First-principles data

Y₂ScInN₄ [C2/m], -1.2% strain applied along the [001] axis / DFT-LDA / volume 13 Å3/atom
LuTaO₄ [Pc] / DFT-LDA / D_calc 10.00 g/cm^3 / average nearest-neighbor distance 1.942 Å / a 5.103 Å / lattice constant b 5.033 Å / unit-cell parameter c 5.453 Å / conventional unit cell angle β 95.43 deg [observed: LuTaO4 (phase not stated): density 9.75 g/cm³]